compound & case & method & result \\
\hline
aqueous C3H5NO2S²⁻ & singlet; ligand, in any protonation state: L-cysteinate & B3LYP-D4/C-PCM with no outer waters & N–H bond length for the most positively charged H 1.023 Å; zero-point energy correction 223.6 kJ/mol \\
aqueous [Ag(C3H4N2)(OH)] complex & linear, singlet, ligand bound by 1 ring N, protonated at ring N; ligand, in any protonation state: imidazole & B3LYP-D4/C-PCM with no outer waters & N–H bond length for the most positively charged H 1.019 Å; zero-point energy correction 222.5 kJ/mol; coordination number of the Ag center 2 \\
aqueous species Ru(NH3)6³⁺ & octahedrally coordinated, doublet spin state & B3LYP-D4/C-PCM with no outer waters & N–H bond length for the most positively charged H 1.027 Å; zero-point energy correction 622.9 kJ/mol; harmonic Ru–ligand symmetric stretching frequency 476 1/cm; coordination number of the Ru center 6 \\
aqueous C4H6NO4⁻ & singlet, protonated at amine N; ligand, in any protonation state: iminodiacetate & B3LYP-D4/C-PCM with no outer waters & N–H bond length for the most positively charged H 1.031 Å; zero-point energy correction 293.5 kJ/mol \\
aqueous-phase [Hg(NH3)4]2+ & tetrahedral configuration, multiplicity 1 & B3LYP-D4/C-PCM with no outer waters & N–H bond length for the most positively charged H 1.023 Å; zero-point energy correction 395.3 kJ/mol; harmonic Hg–ligand symmetric stretching frequency 359 1/cm; coordination number of the Hg center 4 \\
aqueous species Cr(NH3)6³⁺ & geometry: octahedral, multiplicity: 4 & B3LYP-D4/C-PCM with no outer waters & N–H bond length for the most positively charged H 1.025 Å; zero-point energy correction 618.0 kJ/mol; harmonic Cr–ligand symmetric stretching frequency 445 1/cm; coordination number of the Cr center 6 \\